Simulation summary

Formula & Case & Method & Remark & Result \\
\hline
reaction Rh(MeCp)(chd)* → Rh(MeCp)* + chd* on Rh(100) & chd: 1,3-cyclohexadiene & RPBE//rev-vdW-DF2 & this method puts whole depositions too far uphill; an adsorbed state has a lower form, perhaps behind a barrier; a ligand is bound by another atom than usual; an adsorbate's ring lies on the surface, and has nearly left its metal & reaction energy with each species adsorbed separately -1.64 eV \\
α-cristobalite SiO2(101) with 4.9 single silanols per nm² & reaction O-Pd(acac)* + N2H4 → O-Pd(NHNH2)* + Hacac (co-reactant's ligand exchange; following O-H* + Pd(acac)2 → O-Pd(acac)* + Hacac; the grafted Pd is bonded to one O and one OH of the surface), 1.63 nm² cell & rev-vdW-DF2//r²SCAN+rVV10 & not checked against measurements & ΔE$_{rxn}$ (separated reactants → separated products) 0.61 eV; reaction energy from separated reactants to separated products at the most favorable site found 0.15 eV; net energy change for adsorption plus surface reaction, starting from separated reactants and excluding product desorption -0.25 eV; E$_{des}$ of the gas-phase product 0.86 eV \\
iodine loss from adsorbed SiClI (SiClI* → SiCl* + I*) on the Mo/Si-terminated (110) slab of tetragonal MoSi$_2$ & - & rev-vdW-DF2 & not checked against measurements & reaction energy with each species adsorbed separately -0.09 eV \\
amorphous phase of Hf$_2$Si$_2$O$_5$N$_2$ & reaction Hf-N + HCl → Hf-Cl + H-N of one molecule with one Hf-N bond, representative scissile bond of 2.41 Å, attacked Hf center bearing 5 O and 3 N, departing N bearing 2 Si and 2 Hf, angled 90°, 97° and 129° from that bond & r²SCAN on r²SCAN+rVV10 geometries & the same calculation in r2SCAN+rVV10 missed its lab check on reaction energies; a learned potential made the glass; other bonds change too; the search is unsure in glasses with a metal; the molecule falls apart with no barrier; the attacked bond doesn't fully break & ΔE$_{rxn}$ (vs. free molecule + empty glass, negative = favourable) 0.63 eV \\
amorphous Ta$_2$O$_5$ with 4.7 OH/nm² & reaction O-H* + O-AlMe(OiPr)* → (O)2Al(OiPr)* + CH4 (later ligand exchange; following O-H* + AlMe2(OiPr) → O-AlMe(OiPr)* + CH4; the grafted Al is bonded to one O and one OH of the surface), 1.27 nm² supercell & r²SCAN+rVV10 & not checked against measurements; may be largely strain; one patch of a glass that a learned potential made & ΔE$_{rxn}$ (separated products) -0.35 eV; reaction energy to the adsorbed products, before desorption -0.53 eV; desorption energy of the gas-phase product 0.19 eV \\
reaction Zr(N(CH3)2)(Cp)* → Zr(N(CH3)2)* + (Cp)* on Al-terminated D023-ZrAl3(110) & - & r²SCAN+rVV10//rev-vdW-DF2 & this method puts whole depositions too far uphill & reaction energy with each species adsorbed separately 1.78 eV \\
β-Si$_3$N$_4$(0001) surface with 6.0 NH$_2$/nm² and 6.0 NH/nm² & reaction N-SiH2(NEt2)* + NH2 → N-SiH2(NH2)* + NEt2 (ligand's substitution by a radical; following N-H* + SiH2(NEt2)2 → N-SiH2(NEt2)* + HNEt2; the grafted Si is bonded to one NH of the surface), 1.50 nm² supercell & rev-vdW-DF2//r²SCAN+rVV10 & not checked against measurements & ΔE$_{rxn}$ from the separated reactants to the separated products -0.60 eV; E$_{rxn}$ with the gaseous product still adsorbed, relative to the separated reactants -0.84 eV; desorption energy of the gas-phase product 0.23 eV \\
the reaction N2O* → NO* + N* on Ru(0001) precovered with 1.3 dmpd per nm² & 1.59 nm² cell, dmpd: 2,4-dimethylpentadienyl & r²SCAN+rVV10//rev-vdW-DF2 & not checked against measurements & reaction energy with each species adsorbed separately -2.21 eV \\
the reaction SiI3OH* → SiI3* + OH* on Si-terminated Mo5Si3(110) & - & r²SCAN+rVV10//rev-vdW-DF2 & not checked against measurements; an adsorbed state has a lower form, perhaps behind a barrier & reaction energy with each species adsorbed separately -0.93 eV \\
bare GaAs(110) & etch step *AsH2 + *AsH → *As + AsH3(g) (AsH3 forming from AsH2 and a neighbouring AsH; once the site has reacted with 3 HCl), 1.35 nm² cell & RPBE//r²SCAN+rVV10 & not checked against measurements; the initial surface may have a lower form; the product's form varies between like surfaces & ΔE$_{rxn}$ (to separated products) 0.67 eV; reaction energy to the adsorbed products, before desorption 0.84 eV \\
amorphous phase of MgSiO$_3$ & reaction Mg-O + NH3 → Mg-NH2 + H-O of one molecule with one Mg-O bond, one Mg–O bond (1.97 Å, chosen for a low saddle-point energy), Mg under attack 4-fold coordinated by O, leaving O shared by 1 Si and 2 Mg at 91° and 141° to the bond & PBE0-D3(BJ) on r²SCAN+rVV10 geometries & the same calculation in r2SCAN+rVV10 missed its lab check on reaction energies; a learned potential made the glass; other bonds change too; the search is unsure in glasses with a metal; the attacked bond doesn't fully break & ΔE$_{rxn}$ (vs. free molecule + empty glass, negative = favourable) -0.35 eV \\
reaction Al(N(CH3)2)3* + Ni(tmeda)Cl2* → Al(N(CH3)2)3Cl* + Ni(tmeda)Cl* on Al-terminated Ni2Al3(10-11) & tmeda: tetramethylethylenediamine & RPBE//rev-vdW-DF2 & this method puts whole depositions too far uphill & reaction energy with each species adsorbed separately 0.03 eV \\